Simulation summary

* monoclinic LiGeF5 (C2/c): r2SCAN meta-GGA electron effective mass for density of states calculations 0.83 m0, conduction-band effective DOS at room temperature 1.9e+19 cm^-3, splitting between the lowest and second-lowest conduction bands 2.33 eV, effective hole mass 13 m0, mh* (DOS) 11 m0, VB effective density of states at room temperature 9.5e+20 cm^-3
* tetragonal Li2VSiO5 (P4/nmm): r2SCAN+U electron effective mass for density of states calculations 11 m0, conduction-band effective DOS at room temperature 9.4e+20 cm^-3, splitting between the lowest CB and the next like-spin CB 0.00 eV, effective hole mass 44 m0, mh* (DOS) 25 m0, VB effective density of states at room temperature 3.2e+21 cm^-3
* rhombohedral Sr2HgOsO6 (R3): r2SCAN meta-GGA electron effective mass for density of states calculations 11 m0, conduction-band effective DOS at room temperature 8.6e+20 cm^-3, splitting between the lowest CB and the next like-spin CB 0.03 eV, effective hole mass 13 m0, mh* (DOS) 10 m0, VB effective density of states at room temperature 8.1e+20 cm^-3
* rhombohedral SrCrF6 (R-3): r2SCAN+U electron effective mass for density of states calculations 4.7 m0, conduction-band effective DOS at room temperature 2.5e+20 cm^-3, splitting between the lowest CB and the next like-spin CB 2.88 eV, spin splitting between the conduction band edges 1.53 eV, effective hole mass 12 m0, mh* (DOS) 12 m0
* C8H20N2O10 (P21/c): r2SCAN+rVV10 electron effective mass for density of states calculations 23 m0, conduction-band effective DOS at room temperature 2.7e+21 cm^-3, splitting between the lowest and second-lowest conduction bands 0.00 eV, effective hole mass 19 m0, mh* (DOS) 15 m0, VB effective density of states at room temperature 1.5e+21 cm^-3
* monoclinic Cs3UI2Cl6 (C2/m): r2SCAN+U electron effective mass for density of states calculations 13 m0, conduction-band effective DOS at room temperature 1.1e+21 cm^-3, splitting between the lowest CB and the next like-spin CB 0.00 eV, spin splitting between the conduction band edges 0.48 eV, effective hole mass 6.9 m0, mh* (DOS) 5.2 m0
* trigonal Ra2CaTe3 (P-3m1): r2SCAN+rVV10 electron effective mass for density of states calculations 0.98 m0, conduction-band effective DOS at room temperature 2.4e+19 cm^-3, splitting between the lowest and second-lowest conduction bands 1.22 eV, effective hole mass 0.69 m0, mh* (DOS) 0.66 m0, VB effective density of states at room temperature 1.3e+19 cm^-3
* orthorhombic MgNi2O3 (Immm): r2SCAN+U electron effective mass for density of states calculations 4.1 m0, conduction-band effective DOS at room temperature 2.1e+20 cm^-3, splitting between the lowest CB and the next like-spin CB 0.14 eV, effective hole mass 1.8 m0, mh* (DOS) 3.3 m0, VB effective density of states at room temperature 1.5e+20 cm^-3
* tetragonal GaAsO4 (I4_1md): r2SCAN meta-GGA electron effective mass for density of states calculations 0.27 m0, conduction-band effective DOS at room temperature 3.4e+18 cm^-3, splitting between the lowest and second-lowest conduction bands 3.68 eV, effective hole mass 1.5 m0, mh* (DOS) 1.5 m0, VB effective density of states at room temperature 4.7e+19 cm^-3
* monoclinic SrOsO5 (Cc): r2SCAN meta-GGA electron effective mass for density of states calculations 2.4 m0, conduction-band effective DOS at room temperature 9.1e+19 cm^-3, splitting between the lowest and second-lowest conduction bands 0.14 eV, effective hole mass 7.3 m0, mh* (DOS) 14 m0, VB effective density of states at room temperature 1.3e+21 cm^-3
* triclinic C6H16F2N2O6SU (P-1): r2SCAN+rVV10 electron effective mass for density of states calculations 25 m0, conduction-band effective DOS at room temperature 3.1e+21 cm^-3, splitting between the lowest and second-lowest conduction bands 0.07 eV, effective hole mass 37 m0, mh* (DOS) 12 m0, VB effective density of states at room temperature 1.1e+21 cm^-3
* orthorhombic BaCdO2 (Pnma): r2SCAN meta-GGA electron effective mass for density of states calculations 0.33 m0, conduction-band effective DOS at room temperature 4.8e+18 cm^-3, splitting between the lowest and second-lowest conduction bands 1.35 eV, effective hole mass 1.7 m0, mh* (DOS) 3.9 m0, VB effective density of states at room temperature 2e+20 cm^-3
* monoclinic AgSe2O5 (C2/c): r2SCAN+rVV10 electron effective mass for density of states calculations 4.6 m0, conduction-band effective DOS at room temperature 2.5e+20 cm^-3, splitting between the lowest CB and the next like-spin CB 0.00 eV, effective hole mass 1.8 m0, mh* (DOS) 1.9 m0, VB effective density of states at room temperature 6.7e+19 cm^-3
* cubic Tl2CuRhF6 (Fm-3m): r2SCAN meta-GGA electron effective mass for density of states calculations 1.7 m0, conduction-band effective DOS at room temperature 5.5e+19 cm^-3, splitting between the lowest and second-lowest conduction bands 1.19 eV, effective hole mass 1.5 m0, mh* (DOS) 15 m0, VB effective density of states at room temperature 1.4e+21 cm^-3
* cubic K4Sr(CN2)3 (Im-3m): r2SCAN meta-GGA electron effective mass for density of states calculations 0.57 m0, conduction-band effective DOS at room temperature 1.1e+19 cm^-3, splitting between the lowest and second-lowest conduction bands 1.43 eV, effective hole mass 1.9 m0, mh* (DOS) 3.6 m0, VB effective density of states at room temperature 1.7e+20 cm^-3
* monoclinic C4H10N2 (P2_1/c): r2SCAN+rVV10 electron effective mass for density of states calculations 6.5 m0, conduction-band effective DOS at room temperature 4.2e+20 cm^-3, splitting between the lowest and second-lowest conduction bands 0.44 eV, effective hole mass 4.2 m0, mh* (DOS) 6.4 m0, VB effective density of states at room temperature 4.1e+20 cm^-3